First-principles data

crystal & symmetry & theory & shear modulus [GPa] & Young's modulus E [GPa] \\
\hline
corundum-type thallium sesquioxide & - & r2SCAN meta-GGA & 36 & 100 \\
molybdenum digermanide & #62 & r2SCAN meta-GGA & 125 & 301 \\